{"formula": "In-Ga-Zn oxide (amorphous, 1:2:1 metal atomic ratio)", "case": "Zn atom (bonded to 4 O; 3.27 Å from the defect) at an O vacancy (charge 0; the missing O was bonded to 1 In and 2 Ga; nearest metals Ga at 1.5 Å, Ga at 1.6 Å, In at 2.3 Å, Zn at 2.9 Å and Zn at 2.9 Å)", "xc": "LAK on r2SCAN geometries", "remark": "such values missed their lab check; a learned potential made the glass", "quadrupole coupling C_Q of ⁶⁷Zn [MHz]": 24.6}
{"formula": "IrF6* scission to IrF5* + F* on Si-terminated IrSi (011) (axis convention b < a < c) precovered by 7.6 Si nm⁻²", "case": "1.57 nm² of surface per periodic cell", "xc": "RPBE//rev-vdW-DF2", "remark": "the surface itself rearranges; the clean surface's value is doubtful; further bonds break past the saddle; it binds differently on the clean surface", "energy of the transition state less that on the clean surface, both relative to the gas [eV]": -1.44}
{"formula": "lanthanum- and chlorine-doped tetragonal ZrO2 (space group P42/nmc) with La on 6.25% of the cation sites and Cl on 3.12% of the anion sites", "case": "cell and ions relaxed to zero stress, single Zr30La2O62Cl2 SQS cell", "xc": "r2SCAN+rVV10", "remark": "not checked against measurements; the tetragonal cell is distorted, and is tetragonal only on average", "shortest edge of the pseudocubic cell [Å]": 5.158, "middle edge of the pseudocubic cell [Å]": 5.204, "longest edge of the pseudocubic cell [Å]": 5.267}
{"formula": "polar o-HfO2 with 6.25% of the cations replaced by Y and 1.56% of the O sites left vacant as compensation", "case": "(111) film, -1% biaxial strain, Hf30Y2O63 SQS cell, homogeneous polarization switching via the tetragonal phase", "xc": "HSE06 on r2SCAN+rVV10 geometries", "remark": "not checked against measurements", "switching barrier [meV per formula unit]": 59.8}
{"formula": "an extra B atom in amorphous Ta4N5", "case": "in one cell, at the highest saddle of the easiest endless path, with nearby atoms N 1.44, N 1.55, Ta 2.41, Ta 2.47, Ta 2.71 Å away, without zero-point energy", "xc": "PBEsol on rescaled r2SCAN geometries", "remark": "not checked against measurements; a most stable site has a host atom moved to another place, and a lower one may have been missed; for H in metallic glasses such barriers are mostly above the measured ones; a learned potential made the glass", "activation energy of diffusion [eV]": 2.51}
{"formula": "GaN (gallium nitride)", "case": "pair made of P substituting for N and a Be interstitial defect, charge +1, spin 1/2, about Cs symmetry, nucleus: N with 4 Ga at 1.93 to 1.95 Å, 2.89 Å from the atom with the most spin", "xc": "r2SCAN on HSE06 geometries", "remark": "this charge is never the stable one; in a test radical the isotropic part was over 25% off the all-electron value", "isotropic ¹⁴N hyperfine coupling a [MHz]": 49.1, "axial ¹⁴N hyperfine coupling b (A∥ = a + 2b) [MHz]": 2.97}
{"formula": "ligand redistribution SiH2Br2(g) + AlH3(g) → SiH3Br(g) + AlH2Br(g)", "xc": "transition-state theory with Eckart tunneling on PBE0-D3(BJ)//ωB97X-D3(BJ)", "remark": "not checked against measurements; overstated, as the saddle lies below the reactants", "log10 of the rate constant in cm³ molecule⁻¹ s⁻¹ (100 °C, high-pressure limit)": -12.0, "log10 of the rate constant in cm³ molecule⁻¹ s⁻¹ (200 °C, high-pressure limit)": -12.2, "log10 of the rate constant in cm³ molecule⁻¹ s⁻¹ (300 °C, high-pressure limit)": -12.4, "log10 of the rate constant in cm³ molecule⁻¹ s⁻¹ (400 °C, high-pressure limit)": -12.5}
{"formula": "amorphous In-Ga-Zn oxide (In:Ga:Zn = 3:2:1)", "case": "O atom (bonded to 3 In at 2.06 to 2.23 Å), defect-free, quenched sample 8", "xc": "r2SCAN", "remark": "such values missed their lab check; a learned potential made the glass", "quadrupole coupling C_Q of ¹⁷O [MHz]": 5.85, "field-gradient asymmetry η": 0.18}